Calculated properties

## triclinic Ag2 Nb3 O9 (space group P1, triclinic)
r²SCAN results
highest magnetic moment on any atom: 0.40 μB
net magnetization: 0.07 T
absolute spin polarisation at the Fermi level: 100 %
energy of the lowest non-ferromagnetic order relative to the ferromagnetic state: 6 meV per magnetic atom

## LiTa3Os4 (space group I41/amd), (213) surface
r²SCAN results
E_surf: 3.31 J m-2

## hexagonal Se1 Te1 W1 (space group P-6m2, hexagonal)
the study of doping limits (r2SCAN+rVV10, against HSE06's band edges) results
n-type Fermi-level pinning position below the conduction band edge: -1.11 eV

## hexagonal Ba3 K1 Mn6 O18 Sr2 (space group P63/mcm, hexagonal), neutral O vacancy defect
r²SCAN results
M_tot(with vacancy) − M_tot(pristine): 0.00 μB

## orthorhombic Co1 Mn8 Ni1 Pt6 (space group Cmcm, orthorhombic), (110) slab
r²SCAN results
E_surf: 1.67 J m-2

## Sc4InSe6 (space group Cmcm)
r²SCAN results
net magnetic moment μ: 0.00 μB per atom

## CuNbMoO6 (space group P21)
r²SCAN results
density ρ: 5.56 g/cm^3
energy above the lowest-energy combination of other phases: 23 meV/atom
cohesive energy (E_coh): 5.78 eV per atom

## tetragonal Hg1 Pd3 (space group I4/mmm, tetragonal)
r²SCAN results
E_f: -0.16 eV per atom

## hexagonal Ga9 Sn6 Ti20 (space group P63/mcm, hexagonal)
r²SCAN results
compression modulus: 121 GPa

## hexagonal Cs1 S2 Tb1 (space group P63/mmc, hexagonal), (10-11) slab
r2SCAN+rVV10 results
E_surf: 0.67 J m-2

## monoclinic Cd8 Hg3 Ru1 Se4 Te8 (space group Cm, monoclinic)
r2SCAN+rVV10 results
E_f: -0.34 eV per atom

## monoclinic Ir9 Si10 (space group P21/m, monoclinic)
a learned potential, on slabs that it relaxed and DFT didn't results
⟨γ⟩_Wulff (MLIP-relaxed slabs, not DFT-relaxed): 1.58 J m-2
fractional contribution of the dominant facet family to the Wulff surface area, using MLFF-relaxed rather than DFT-relaxed slabs: 48 %
flatness of the Wulff polyhedron based on surface slabs relaxed only with a machine-learned force field: 1.66
elongation of the equilibrium crystal shape from slabs relaxed with a machine-learned potential rather than DFT: 1.26
Wulff shape sphericity (MLIP-relaxed slabs, no DFT relaxation): 0.82

## tetragonal O7 Sr3 Zr2 (space group I4/mmm, tetragonal)
HSE results
computed E_g: 4.75 eV

## orthorhombic Ir2 Ru6 V1 (space group Cmcm, orthorhombic), (023) slab
r²SCAN results
E_surf: 3.06 J m-2

## tetragonal Ca1 Ir2 Si2 (space group I4/mmm, tetragonal), (105) slab
r²SCAN results
E_surf: 1.60 J m-2

## Ca9As2S6 (space group P-31m), neutral S vacancy, S-rich
r²SCAN results
defect formation enthalpy ΔH_f: 5.07 eV

## Zn2Al2S5 (space group P21)
HSE results
computed direct gap E_g^dir: 4.28 eV

## monoclinic Cr1 Nb4 O20 Si1 V2 (space group P2, monoclinic)
r2SCAN+rVV10 results
shear modulus: 53 GPa
modulus of elasticity: 120 GPa

## monoclinic As3 C8 Sn3 Ta3 Ti9 (space group Pm, monoclinic)
GGA-PBEsol results
density ρ: 7.67 g/cm^3
energy above the lowest-energy combination of other phases: 43 meV/atom
density of states at the Fermi energy: 0.46 per eV per atom

## rhombohedral Mn3 N3 O1 V1 (space group R3m, rhombohedral)
r²SCAN results
mean atomic volume: 11.8 Å3/atom

## triclinic Ca2 K1 Li1 Mg2 Mn2 O24 P6 V2 (space group P1, triclinic)
r2SCAN+U results
shear modulus: 49 GPa
modulus of elasticity: 126 GPa

## cubic Co2 Ga2 Sc3 Zr1 (space group Pn-3m, cubic)
r²SCAN results
density ρ: 5.72 g/cm^3
energy above the lowest-energy combination of other phases: 34 meV/atom
cohesive energy (E_coh): 4.61 eV per atom
density of states at the Fermi energy: 0.34 per eV per atom

## tetragonal Ag1 Ni4 O8 (space group I4/m, tetragonal), (100) slab
r²SCAN results
E_vac − E_F: 6.19 eV

## antiperovskite Ni3ZnC, (100) slab
r²SCAN results
remark: on the NiZn side of (100), with the saddle 0.45 eV below the gas
dissociative adsorption barrier of gas-phase H2 (r2SCAN): 0 eV